DFT results

Q: What does PET-MAD-S 1.6 (machine-learned potential) give for ordered Mg0.5Cd0.5S in Cm, monoclinic?
A: The ΔHf is -1.25 eV/atom.

Task: estimate the LDA result for La2PtAl in R3m, rhombohedral (remark: doubtful: it includes the strain energy of another functional's geometry).
Answer: ΔHf -0.70 eV/atom

Q: What does r2SCAN give for Ge5Si in P21?
A: The ΔHf is 0.20 eV/atom.

Q: What does HSE06 give for Au5Zn4Al in P4/mmm, tetragonal (remark: doubtful: it includes the strain energy of another functional's geometry)?
A: The ΔHf is -0.26 eV/atom.

Task: estimate the PET-OMat-S (machine-learned potential) result for RbAg3Te2 in C2/m, monoclinic.
Answer: ΔHf -0.40 eV/atom

Q: What does PET-OMat-S (machine-learned potential) give for Sr2Ni4GeSi in P-3m1, trigonal?
A: The ΔHf is -0.44 eV/atom.

Q: What does PBEsol give for AuBi in P6_3/mmc, hexagonal?
A: The ΔHf is -0.06 eV/atom.

Q: What does LDA give for SrGa5 in P6/mmm, hexagonal (remark: doubtful: it includes the strain energy of another functional's geometry)?
A: The ΔHf is -0.29 eV/atom.